DFT results

Within HSE06, AuSbS2 (No. 152) is found to have a calculated bandgap of 0.69 eV.

KNiF5 (No. 33) was studied in HSE06, where its calculated bandgap equals 3.55 eV.

Within DD-r2SCANH with spin-orbit coupling, ordered Ge0.5Si0.5O2 (No. 65) is found to have a calculated bandgap of 6.88 eV.

Within DD-r2SCANH with spin-orbit coupling, ZnInAl2As3Se (R3m) is found to have a calculated bandgap of 1.59 eV.

Within HSE06, Ta2FeCoSnSb (No. 160) is found to have a calculated bandgap of 1.66 eV.

Within G0W0 with spin-orbit coupling, TlNbI3Br2Cl (No. 1) is found to have a calculated bandgap of 1.93 eV.

orthorhombic I TiO2 was studied in HSE06, where its calculated bandgap equals 3.71 eV. When it is measured, the band gap is 3.0 eV (brookite).

Within r2SCANh, SrSc4O6 (Cmcm) is found to have a calculated bandgap of 0.00 eV.

Mn2Sb2S5 (No. 12) was studied in r2SCAN+rVV10, where its calculated bandgap equals 0.56 eV.

Within r²SCAN, LiCuBe6Al (No. 156) is found to have a calculated bandgap of 0.00 eV.

Within HSE06, Ag3AsSe4 (Pmn21) is found to have a calculated bandgap of 0.92 eV.

ScZrN2 (No. 166) was studied in PBEsol, where its calculated bandgap equals 0.00 eV.